Computed values

Crystal & Case & Functional & Remark & (0/-1) charge transition level above the VBM of orthorhombic Hf$_{0.5}$Zr$_{0.5}$O$_{2}$ [eV] \\
\hline
O vacancy with added N near the interface of orthorhombic Hf0.5Zr0.5O2(100) on amorphous SiO2 & 0.7 Å from interface 1, on the orthorhombic Hf$_{0.5}$Zr$_{0.5}$O$_{2}$ side & r²SCAN & one site in one model; a metastable level in HSE06; the same calculation in HSE06 missed its lab check & 2.08 \\